sodium osmium chloride (NaOsCl6) (R-3) by r2SCAN+rVV10 → electron mass (in the ab plane) 3.6 m_e, electron mass (along c) 3.9 m_e
GeN5NbTb2 (Cmc2_1) by r²SCAN → electron mass (along a) 0.22 m_e, electron mass (along c) 0.83 m_e, electron mass (along b) 1.2 m_e
C5H22B11NSn (P-1) by r2SCAN+rVV10 → electron mass (at 11° from a) 3.2 m_e, electron mass (at 19° from the normal to the ac plane) 11 m_e, electron mass (at 20° from c) 19 m_e
sodium protactinium molybdenum oxide (Na2PaMoO6) (C2/m) by r²SCAN → electron mass (at 3° from the normal to the bc plane) 1.7 m_e, electron mass (along b) 2.4 m_e, electron mass (at 3° from c) 2.7 m_e